With HSE06 hybrid DFT, we obtain for S on C's site next to a vacancy of C in 4H-SiC (space group P63mc) (4H polytype, charge +1, spin 1/2, on the hexagonal site of C and the quasi-cubic site of C, about Cs symmetry, nucleus: C with 4 Si at 1.87 to 1.90 Å, 1.88 Å from the atom with the most spin, mean of 2 alike) a principal ¹³C hyperfine value (smallest in size) of 17.0 MHz, a principal ¹³C hyperfine value (middle in size) of 17.3 MHz, a principal ¹³C hyperfine value (largest in size) of 39.2 MHz and a core-polarization part of the isotropic ¹³C hyperfine coupling of -7.74 MHz.
With HSE06 hybrid DFT, we obtain for Co on C's site in C (space group Fd-3m) (charge 0, spin 1/2, about C2v symmetry, nucleus: C with 3 C at 1.51 to 1.52 Å and 1 Co at 1.75 Å, 1.75 Å from the atom with the most spin, mean of 2 alike) a principal ¹³C hyperfine value (smallest in size) of -15.3 MHz, a principal ¹³C hyperfine value (middle in size) of -17.6 MHz, a principal ¹³C hyperfine value (largest in size) of -22.4 MHz and a core-polarization part of the isotropic ¹³C hyperfine coupling of 4.16 MHz.